DFT results

GdAlO3 perovskite (Pnma) was studied in DFT-PBEsol (remark: of the electrons alone, at long wavelengths), where its optical birefringence equals 0.0345.